Simulation summary

C14 TaCo2 [P63/mmc]
functional: PBEsol
density of states within about 0.4 eV of the Fermi level: 1.422 states/eV per atom